DFT results

crystal, space group, case, functional, remark, result
Cu, Fm-3m, "F_Cu–S_Cu defect pair, supercell of 108 sites, pair distance 3.02 Å, ideal sites 3.57 Å apart, 4 shared host neighbours", DFT-r2SCAN, this method missed its lab check on indium's pairs in Cu and Ag, binding energy E_b (positive values indicate an attractive interaction) 0.311 eV
one Co atom on free-standing monolayer h-BN with a single N vacancy, -, -, HSE06+rVV10 on r2SCAN+rVV10 geometries, the same calculation in r2SCAN+rVV10 missed its lab check, "binding energy at the most stable site, relative to the free atom (positive = bound) 3.80 eV; saddle-point energy for passing through, measured from the free-atom limit -0.44 eV; ΔE at the most stable site, relative to an adatom on the defect-free sheet -3.53 eV; E_TS for penetration vs. adatom on the pristine sheet -0.18 eV"
single Bi atom on free-standing 1H-MoS2 monolayer with a double O_S substitution at one S column, -, -, rev-vdW-DF2 on r2SCAN+rVV10 geometries, the same calculation in r2SCAN+rVV10 missed its lab check, "binding energy at the most stable site, relative to the free atom (positive = bound) 0.49 eV; saddle-point energy for passing through, measured from the free-atom limit 6.47 eV; ΔE at the most stable site, relative to an adatom on the defect-free sheet -0.09 eV; E_TS for penetration vs. adatom on the pristine sheet 6.87 eV"
single Mg atom on freestanding pristine graphene, -, -, HSE06+rVV10 on r2SCAN+rVV10 geometries, the same calculation in r2SCAN+rVV10 missed its lab check, "binding energy at the most stable site, relative to the free atom (positive = bound) 0.17 eV; saddle-point energy for passing through, measured from the free-atom limit 10.70 eV"
Al, Fm-3m, "substitutional Ti-Ti pair on Al sites, supercell, N_sites = 108", PBEsol on rescaled r2SCAN geometries, "the same calculation in r2SCAN missed its lab check on indium's pairs in Cu and Ag; takes r2SCAN's k-mesh correction, which is too large for this functional", E_b of the most stable configuration found (E_b > 0 for attraction) 0.126 eV
one Rh atom on free-standing graphene with a trivacancy, -, -, RPBE on r2SCAN+rVV10 geometries, the same calculation in r2SCAN+rVV10 missed its lab check, "binding energy at the most stable site, relative to the free atom (positive = bound) 6.33 eV; ΔE at the most stable site, relative to an adatom on the defect-free sheet -5.43 eV"
one Li atom on a free-standing 1H-MoSe2 sheet with an O impurity on one Se site of the upper surface, -, -, RPBE on r2SCAN+rVV10 geometries, the same calculation in r2SCAN+rVV10 missed its lab check, "binding energy at the most stable site, relative to the free atom (positive = bound) 1.60 eV; saddle-point energy for passing through, measured from the free-atom limit 2.10 eV; ΔE at the most stable site, relative to an adatom on the defect-free sheet -0.52 eV; E_TS for penetration vs. adatom on the pristine sheet 3.18 eV"
"one Ru atom on free-standing graphene with a single C vacancy, at 4% biaxial tension", -, -, rev-vdW-DF2 on r2SCAN+rVV10 geometries, the same calculation in r2SCAN+rVV10 missed its lab check, "binding energy at the most stable site, relative to the free atom (positive = bound) 9.95 eV; saddle-point energy for passing through, measured from the free-atom limit -7.62 eV; ΔE at the most stable site, relative to an adatom on the defect-free sheet -7.64 eV; E_TS for penetration vs. adatom on the pristine sheet -5.30 eV"
"one Mn atom on a perfect, vacancy-free 1T-SnS2 ML sheet (freestanding)", -, -, r2SCAN+rVV10, this method missed its lab check, "binding energy at the most stable site, relative to the free atom (positive = bound) 3.28 eV; saddle-point energy for passing through, measured from the free-atom limit -0.52 eV; energy relative to bulk Mn at its deepest site 0.18 eV; energy of the penetration transition state referenced to bulk Mn 2.94 eV"
Mo, Im-3m, "Ti_Mo + N_i defect complex, cell with 108 lattice sites, defect–defect distance 1.89 Å, 4 bridging host atoms, N 5-fold coordinated to Mo", RPBE on rescaled r2SCAN geometries, "not checked against measurements; the interaction reaches far, so further shells and periodic images may matter", binding energy E_b (positive values indicate an attractive interaction) 0.511 eV
one W atom on free-standing monolayer 1H-TaS2 with one S vacancy in the upper face, -, -, r2SCAN+rVV10 on rev-vdW-DF2 geometries, "this method missed its lab check; noisy, as this method makes the sheet falsely magnetic", "binding energy at the most stable site, relative to the free atom (positive = bound) 5.41 eV; saddle-point energy for passing through, measured from the free-atom limit -3.41 eV; ΔE at the most stable site, relative to an adatom on the defect-free sheet -0.10 eV; E_TS for penetration vs. adatom on the pristine sheet 1.90 eV"
one Ti atom on free-standing pristine monolayer 1T-PtS2, -, -, RPBE on r2SCAN+rVV10 geometries, the same calculation in r2SCAN+rVV10 missed its lab check, "binding energy at the most stable site, relative to the free atom (positive = bound) 5.87 eV"
one Mg atom on free-standing monolayer 1T-PtSe2 with one Se vacancy in the upper face, -, -, rev-vdW-DF2 on r2SCAN+rVV10 geometries, the same calculation in r2SCAN+rVV10 missed its lab check, "binding energy at the most stable site, relative to the free atom (positive = bound) 2.16 eV; saddle-point energy for passing through, measured from the free-atom limit -0.84 eV; ΔE at the most stable site, relative to an adatom on the defect-free sheet -1.44 eV; E_TS for penetration vs. adatom on the pristine sheet -0.12 eV"
"Mg adatom on a free-standing 1T-HfS2 monolayer with a nearest-neighbour S divacancy across the layer, one vacancy in the top and one in the bottom face", -, -, rev-vdW-DF2 on r2SCAN+rVV10 geometries, the same calculation in r2SCAN+rVV10 missed its lab check, "binding energy at the most stable site, relative to the free atom (positive = bound) 1.38 eV; saddle-point energy for passing through, measured from the free-atom limit 0.34 eV; ΔE at the most stable site, relative to an adatom on the defect-free sheet -0.11 eV; E_TS for penetration vs. adatom on the pristine sheet 1.62 eV"
"Ag/1T-TiS2 monolayer with one upper-face S monovacancy (one Ag atom, no substrate)", -, -, r2SCAN+rVV10, this method missed its lab check, "binding energy at the most stable site, relative to the free atom (positive = bound) 2.33 eV; saddle-point energy for passing through, measured from the free-atom limit -0.07 eV; energy relative to bulk Ag at its deepest site 0.83 eV; energy of the penetration transition state referenced to bulk Ag 3.09 eV; ΔE at the most stable site, relative to an adatom on the defect-free sheet -0.18 eV; E_TS for penetration vs. adatom on the pristine sheet 2.09 eV"
"one Cr atom on free-standing monolayer h-BN with a 21.8° tilt boundary of pentagons and heptagons, with B-B bonds", -, -, r2SCAN+rVV10, this method missed its lab check, "binding energy at the most stable site, relative to the free atom (positive = bound) 0.66 eV; saddle-point energy for passing through, measured from the free-atom limit 2.30 eV; energy relative to bulk Cr at its deepest site 3.09 eV; energy of the penetration transition state referenced to bulk Cr 6.05 eV; ΔE at the most stable site, relative to an adatom on the defect-free sheet -0.40 eV; E_TS for penetration vs. adatom on the pristine sheet 2.56 eV"
one Ga atom on free-standing pristine monolayer 1T-PtSe2, -, -, rev-vdW-DF2 on r2SCAN+rVV10 geometries, the same calculation in r2SCAN+rVV10 missed its lab check; may not be converged, "binding energy at the most stable site, relative to the free atom (positive = bound) 2.38 eV; saddle-point energy for passing through, measured from the free-atom limit -0.06 eV"
one Na atom on free-standing monolayer 1H-MoTe2 with O in place of one Te of the upper face, -, -, HSE06+rVV10 on r2SCAN+rVV10 geometries, the same calculation in r2SCAN+rVV10 missed its lab check, "binding energy at the most stable site, relative to the free atom (positive = bound) 2.04 eV; ΔE at the most stable site, relative to an adatom on the defect-free sheet -0.87 eV"
single rhodium adatom on an unsupported perfect monolayer of h-BN, -, -, HSE06+rVV10 on r2SCAN+rVV10 geometries, the same calculation in r2SCAN+rVV10 missed its lab check, "binding energy at the most stable site, relative to the free atom (positive = bound) 0.95 eV; saddle-point energy for passing through, measured from the free-atom limit 5.41 eV"
one Cs atom on free-standing graphene with a six-atom hole (one ring) whose 6 rim atoms each carry one F, -, -, rev-vdW-DF2 on r2SCAN+rVV10 geometries, the same calculation in r2SCAN+rVV10 missed its lab check, "binding energy at the most stable site, relative to the free atom (positive = bound) 1.81 eV; saddle-point energy for passing through, measured from the free-atom limit 1.39 eV; ΔE at the most stable site, relative to an adatom on the defect-free sheet -0.28 eV; E_TS for penetration vs. adatom on the pristine sheet 2.92 eV"
one N atom on free-standing pristine monolayer 1H-MoS2, -, -, HSE06-D3(BJ) on r2SCAN+rVV10 geometries, barely checked against measurements; a lower state that displaces an atom of the sheet isn't counted, "binding energy at the most stable site (relative to the free atom, positive if bound) 1.04 eV; energy relative to ½ N2 (at its deepest site) 3.83 eV"
lone potassium atom on a free-standing one-layer InSe membrane with one missing Se atom in the top face, -, -, r2SCAN+rVV10, this method missed its lab check, "binding energy at the most stable site, relative to the free atom (positive = bound) 2.50 eV; saddle-point energy for passing through, measured from the free-atom limit 0.85 eV; energy relative to bulk K at its deepest site -1.58 eV; energy of the penetration transition state referenced to bulk K 1.77 eV; ΔE at the most stable site, relative to an adatom on the defect-free sheet -0.83 eV; E_TS for penetration vs. adatom on the pristine sheet 2.52 eV"
"one Bi atom on a perfect, vacancy-free 1T-ZrS2 ML sheet (freestanding)", -, -, RPBE on r2SCAN+rVV10 geometries, the same calculation in r2SCAN+rVV10 missed its lab check; may not be converged, "binding energy at the most stable site, relative to the free atom (positive = bound) 0.29 eV; saddle-point energy for passing through, measured from the free-atom limit 2.80 eV"
one manganese atom on a free-standing graphene sheet with a four-atom vacancy (a carbon atom and its three bonded neighbours removed), -, -, HSE06+rVV10 on r2SCAN+rVV10 geometries, the same calculation in r2SCAN+rVV10 missed its lab check, "binding energy at the most stable site, relative to the free atom (positive = bound) 3.04 eV; ΔE at the most stable site, relative to an adatom on the defect-free sheet -3.00 eV"